Simulation summary

Within HSE06, hexagonal SrIn12O19 (P63/mmc) is found to have a calculated band gap of 1.84 eV.

orthorhombic Al5O6(BO3) (Cmc21) was studied in r2SCAN (remark: without LO-TO splitting), where its top zone-centre optical mode equals 1410 1/cm.

Within r2SCAN, smirnite (Bi2O2(TeO3)) (gap: HSE06, wavelength: 633, thickness: 500) is found to have a calculated Kane parameter Ep for the transition across the lowest direct bandgap of 0.24 eV.

tetragonal Ni4FeS4 (I-42m) was studied in r2SCAN, where its calculated band gap equals 0.00 eV.

monoclinic Rb3CuO2 (P21/c) was studied in r2SCAN+U, where its crystal density equals 4.14 g/cm3 and its energy above the lowest-energy combination of other phases equals -70 meV/atom.

A (100)-oriented surface of triclinic BaBiBS4 (P-1) was studied in r2SCAN, where its E_surf equals 0.13 J m-2.

trigonal LiLa3Al2 (P-3m1) was studied in r2SCAN, where its atomic volume equals 28.2 Å³/atom.

Within AMSET (on r2SCAN's bands), Dy3GaS6 (Cmc21) is found to have an electron drift mobility in the photodiode of 21.4 cm2/V·s and a mobility μp of holes in the photodiode material of 28.2 cm2/V·s.

Within r2SCAN, a (110)-oriented surface of cubic Ni3In7 (Im-3m) (no spin) is found to have an electron work function of 4.15 eV.

Within PBEsol, orthorhombic Tb2Al3Ge4 (Cmce) (remark: 4f moments left out) is found to have a magnetic moment of 0.00 μ_B/atom.

Within r2SCAN, Dy2Ni2Cd3 (Cmmm) is found to have a defect-free London length λL calculated with r2SCAN, including the spin-orbit correction if any of 51 nm, a coherence length ξ of the defect-free superconductor from r2SCAN, with any correction for spin-orbit interaction of 3732 nm, a r2SCAN λ⟨ω²⟩ with spin-orbit correction where applied of 68 meV², a logarithmic moment ω_log of the Eliashberg spectral function at the r2SCAN level, after any spin-orbit correction of 10.0 meV and a superconducting thermodynamic critical field Bc at T = 0 K of 1 mT.

tetragonal NbNi4P2 (P42/mnm) was studied in r2SCAN, where its crystal density equals 7.99 g/cm3, its energy above the lowest-energy combination of other phases equals -19 meV/atom, its E_coh equals 5.21 eV/atom and its DOS(EF) equals 0.64 per eV per atom.

monoclinic InGa2AlO6 (Cm) was studied in r2SCAN, where its E_form equals -2.29 eV/atom.

Within Boltzmann equation in the hybrid HSE06, rhombohedral AgHf4N3 (R-3m) (remark: without scattering by electrons; metallic, and in good metals electrons carry most of the heat; the lattice part leaves out scattering by electrons, so may be too high) is found to have a ratio of κL along the most conductive direction to that along the least conductive at 300 K (Boltzmann transport, HSE06) of 3.24, a smallest principal value of the HSE06 BTE lattice thermal conductivity tensor at 300 K of 2.58 W/m-K and an average lattice thermal conductivity at 300 K (HSE06) of 6.4 W/m-K.

A (010)-oriented surface of orthorhombic LaFe2Al10 (Cmcm) was studied in r2SCAN, where its electron work function equals 4.39 eV.

Within full matrix elements in PBEsol, on HSE06's bands, pyrite-type CdS2 is found to have a μh from full matrix elements of 38 cm2/V·s.

Within r2SCAN, monoclinic Mg2Ge2Sb3P (C2) is found to have a crystal density of 4.27 g/cm3, an energy above the lowest-energy combination of other phases of 125 meV/atom and an E_coh of 2.96 eV/atom.

Within r2SCAN+rVV10, rhombohedral Dy4S3 (R-3m) (remark: 4f moments left out) is found to have a magnetic moment of 0.00 μ_B/atom.

Within r2SCAN with independent particles and HSE06's gap, at long wavelengths, triclinic LiYMo2O8 (P-1) is found to have a static birefringence Δn (IPA) of 0.022 and an index of refraction n(λ → ∞) at the independent-particle level of 2.02.

Within r2SCAN+rVV10, a (100)-oriented surface of tetragonal Zn2GeSiP4 (I-4) is found to have an E_surf of 1.20 J m-2.

Within r2SCAN, orthorhombic Co2Ge3O8 (Pmn21) is found to have an atomic volume of 10.3 Å³/atom.

Zn2Cr5(PO4)6 (P-1) was studied in Boltzmann equation in r2SCAN+U, where its wave-like tunneling fraction of the lattice thermal conductivity at 300 K from the Boltzmann transport equation with r2SCAN+U equals 11.00 % and its average frequency-normalised phonon broadening at 300 K from r2SCAN+U Boltzmann transport calculations equals 1.60 %.

Within r2SCAN, a (110)-oriented surface of Cr3Si-type Nb3Al is found to have an electron work function of 3.99 eV.

Within Meep, on r2SCAN, V2Cu (P21/m) (gap: HSE06, wavelength: 365, period: 100, width: 30, height: 150) is found to have an extinction ratio of the wire-grid polariser at a wavelength of 365 nm of 36.7 dB and a pass-axis transmittance of the wire grid at 365 nm of 67 %.

rhombohedral CuInAl4S8 (R3m) was studied in r2SCAN, where its shear modulus equals 44 GPa and its Young modulus equals 115 GPa.

hexagonal SmCuAl (P-62m) was studied in r2SCAN, where its shear modulus equals 38 GPa and its Young modulus equals 99 GPa.

Within r2SCAN+U, Li4Ti5O12 (C2/c) is found to have a crystal density of 3.49 g/cm3 and an energy above the lowest-energy combination of other phases of 6 meV/atom. Experiment gives Li4Ti5O12 (spinel, Fd-3m) a density of 3.5 g/cm³.

Within r2SCAN, monoclinic Cu2CdSiSe2S2 (C2) is found to have a κL along a at 300 K (BTE, r2SCAN) of 3.05 W/m-K, a BTE-calculated b-direction phonon thermal conductivity κph at 300 K in r2SCAN of 3.39 W/m-K, a κL along c at 300 K (r2SCAN-BTE) of 3.51 W/m-K, a κ-weighted median phonon MFP (r2SCAN, BTE, 300 K) of 118.6 nm, an average LTC at 300 K excluding isotope scattering, from r2SCAN Boltzmann transport calculations of 3.31 W/m-K and a four-phonon scattering fraction for heat-carrying modes at 300 K from the Boltzmann transport equation with r2SCAN of 15.1 %.

Within HSE06+D3, HfSnS3 (Pnma) is found to have a calculated smallest direct gap of 1.42 eV, a calculated Eg (with SOC) of 1.41 eV, a crystal density of 5.82 g/cm3 and an energy above the lowest-energy combination of other phases of -6 meV/atom. When it is measured, the density is 5.578 g/cm³ (orthorhombic, calculated from X-ray cell).

Within r2SCAN, a (01-11)-oriented surface of trigonal NaSrLaF6 (P3) is found to have an E_surf of 0.65 J m-2.

Within anisotropic Eliashberg theory in r2SCAN, Zr2InN (P63/mmc) is found to have an anisotropic Eliashberg Tc (r2SCAN) of 0.5 K.

tetragonal Sc2O (I41/amd) was studied in r2SCAN, where its bulk modulus B0 equals 121 GPa.